Simulation summary

CdGaNO (Pca21), (110) surface, 8.9 Å film by SOGGA => calculated direct band gap 0.797 eV